{"formula": "noncentrosymmetric orthorhombic Pca2₁ polymorph of Hf₀.₅Zr₀.₅O₂", "case": "(011) layer under equibiaxial strain of -1%, one Hf₁₆Zr₁₆O₆₄ special quasi-random cell, domain-wall-free switching with interchange of spacer and polar sublayers", "xc": "r2SCAN+rVV10", "remark": "not checked against measurements", "switching barrier [meV per formula unit]": 59.4, "spontaneous polarization (half the charge switched along c) [μC/cm²]": 55.7, "spontaneous polarization (normal to the film) [μC/cm²]": 39.7}
{"formula": "bond scission step HCN* → CH* + N* on the Al/Co-terminated (110) facet of CoAl decorated with Al adatoms at 14.3 nm⁻²", "case": "in-plane cell area 0.91 nm²", "xc": "r2SCAN+rVV10//rev-vdW-DF2", "remark": "the same calculation in rev-vdW-DF2 missed its lab check on clean surfaces' barriers; the slab's lower magnetic state isn't used", "activation barrier from the adsorbed reactant [eV]": 0.82, "energy of the transition state relative to the gas-phase reactant [eV]": -0.84, "energy of the transition state less that on the clean surface, both relative to the gas [eV]": 0.07}
{"formula": "amorphous indium gallium oxide with an atomic In:Ga ratio of 3:1", "case": "O atom (bonded to 3 In; 3.18 Å from the defect) at an O vacancy holding one H (charge +1; as H on metal; the missing O was bonded to 3 In and 1 Ga; nearest metals In at 2.0 Å, In at 2.1 Å, Ga at 2.1 Å, In at 2.7 Å and Ga at 3.7 Å)", "xc": "HSE06 on r2SCAN geometries", "remark": "such values missed their lab check; a learned potential made the glass", "quadrupole coupling C_Q of ¹⁷O [MHz]": 3.33}
{"formula": "N_O near the a-Al₂O₃/a-InGaZnO₄ interface", "case": "a-InGaZnO₄ side, 0.6 Å from interface 2, local coordination 1 Al + 1 Ga + 1 In", "xc": "HSE06 hybrid DFT", "remark": "one site in one model; this method missed its lab check", "isotropic N-14 hyperfine coupling of the atom with the most spin (charge state 0) [MHz]": 28.1}
{"formula": "reaction SiClN(C(CH3)(NCH3))(CH3)* → Me-amd* + SiCl* on Sc/Si-terminated ScSi(010) (axes c < a < b)", "case": "Me-amd: N,N'-dimethylacetamidinate", "xc": "harmonic transition-state theory on optB88-vdW//rev-vdW-DF2", "remark": "the same calculation in rev-vdW-DF2 missed its lab check on barriers; the barrier may be far too high, as the path may not begin at the reactant's lowest pose", "log10 of the forward rate constant in s⁻¹ (200 °C)": 6.4, "log10 of the forward rate constant in s⁻¹ (300 °C)": 7.6, "log10 of the forward rate constant in s⁻¹ (400 °C)": 8.5}
{"formula": "TaC", "sg": "Fm3̄m, cubic", "case": "vacancy-mediated migration of Bi, substitutional on the C site, paired with V_C", "xc": "optB86b-vdW on r2SCAN geometries", "remark": "the same calculation in r2SCAN missed its lab check; may not be converged with the cell's size", "activation energy of diffusion at a fixed vacancy concentration [eV]": 3.48}
{"formula": "interstitial H in amorphous Sn-Zn oxide (Sn:Zn = 1:2)", "case": "154-atom sample no. 5", "xc": "HSE06 (relaxed in HSE06) + transition-state theory with r2SCAN prefactors", "remark": "a learned potential made the glass; the activation energy is too high, to judge by measurements on In-Ga-Zn oxides", "log10 of the defect's diffusivity in cm²/s (at 100 °C, Fermi level at the conduction band minimum, with trapping at charge -1)": -15.6, "log10 of the defect's diffusivity in cm²/s (at 200 °C, Fermi level at the conduction band minimum, with trapping at charge -1)": -12.6, "log10 of the defect's diffusivity in cm²/s (at 300 °C, Fermi level at the conduction band minimum, with trapping at charge -1)": -10.7, "log10 of the defect's diffusivity in cm²/s (at 400 °C, Fermi level at the conduction band minimum, with trapping at charge -1)": -9.3}
{"formula": "polar orthorhombic (Pca21) Hf0.25Zr0.75O2 with Ti on 3.12% of the cation sites", "case": "stress-free, one quasi-random Zr24Hf7TiO64 cell", "xc": "r2SCAN meta-GGA", "mean static permittivity (at fixed strain)": 26.2, "static permittivity along the long axis a (at fixed strain)": 22.1, "static permittivity along b (at fixed strain)": 28.5, "static permittivity along the polar axis c (at fixed strain)": 28.1}
{"formula": "(2×1)-reconstructed Si(100) surface with one Si–NH₂ and one Si–H per dimer, all Si–NH₂ on the same side of the row", "case": "F atom (bonded to Cl; accepting an H bond from N; one of 3 alike) of intact adsorbed ClF3, coverage = 0.85/nm2", "xc": "r2SCAN ΔSCF on r2SCAN+rVV10 geometries", "remark": "not checked against measurements; at best metastable, as a reacted form is lower", "initial-state part of the F 1s shift (relative to F bonded to Cl in gaseous ClF3, a mean over 3 such atoms) [eV]": -2.46}
{"formula": "an As vacancy near the interface of Al2O3 on As-terminated GaAs(001)", "case": "9.4 Å into the GaAs from interface 1, the upper As-terminated (001) face of GaAs against Al2O3, at a site bonded to 4 Ga", "xc": "HISS", "remark": "one site in one model; one charge is only metastable; the same calculation in HSE06 missed its lab check", "transition level above valence band of GaAs (+2/+1) [eV]": -0.02}
{"formula": "vapor-phase abstraction reaction of Ga(C₂H₅)₃ with bromine atoms producing Ga(C₂H₄)(C₂H₅)₂ and HBr", "xc": "ωB97X-D3(BJ)", "reaction entropy at 298 K and 1 bar [J/(mol K)]": 21.4, "zero-point contribution to the reaction enthalpy [kJ/mol]": -15.5}
{"formula": "V_O–H complex near the SiO₂/polar GaN interface", "case": "GaN(0001)/a-SiO₂, Ga face, interface 1, distance 1.2 Å into a-SiO₂", "xc": "HSE06 hybrid DFT", "remark": "one site in one model; includes a wider rearrangement of the stack; not checked against measurements", "binding energy (positive if bound) relative to interstitial H 3.9 Å into the amorphous SiO2 (Fermi level at the CBM of GaN) [eV]": 0.98}
{"formula": "TiB₂", "sg": "P6/mmm, hexagonal", "case": "vacancy-mediated migration of Y, substitutional on the Ti site, paired with a Ti vacancy, chemical potentials limited by the elemental phases or spontaneous vacancy formation, competing compounds neglected", "xc": "optB86b-vdW on r2SCAN geometries", "remark": "the same calculation in r2SCAN missed its lab check; may not be converged with the cell's size; diffusion in real samples may be far faster", "activation energy of diffusion with equilibrium vacancies (Ti-rich) [eV]": 11.13, "activation energy of diffusion with equilibrium vacancies (B-rich) [eV]": 7.84}
{"formula": "Al on Ga's site near the interface of amorphous Al2O3 on β-Ga2O3(-201)", "case": "β-Ga₂O₃, d = 0.5 Å from interface 1", "xc": "r2SCAN meta-GGA", "remark": "one site in one model; shallow levels aren't counted", "stable charge across the gap of β-Ga2O3 [e]": 0.00}
{"formula": "Ti in place of Si at the coincidence heterointerface of tetragonal MoSi₂(110) and Si-terminated zinc-blende (3C) SiC(111)", "case": "1 solute per 0.71 nm², 4:9 surface unit cell match, twist angle 0.1°, SiC strain -2% and -2.3%", "xc": "r2SCAN meta-GGA", "remark": "this method missed its lab check; an idealized interface, with no sites tried inside the SiC; includes a transfer of charge that parted faces wouldn't have", "Rice-Wang change in the work of separation per solute atom (negative if embrittling) (solute on the SiC fracture surface) [eV]": 2.15, "change in the work of separation per area (solute on the SiC fracture surface) [J/m²]": 0.49}
{"formula": "pristine (100) face of TiN", "case": "ordered monolayer of the phosphonic acid C11H25O4P (R-PO(OH)2 → RPO3H* + ½ H2, R = 11-hydroxyundecyl), grafting density 4.48 molecules/nm², 2 per simulation cell", "xc": "r2SCAN+rVV10 on rev-vdW-DF2 geometries", "remark": "not checked against measurements", "reaction energy per molecule (from the uncoated surface and the gas, negative if favourable) [eV]": -4.40, "work function of the uncoated surface [eV]": 2.78}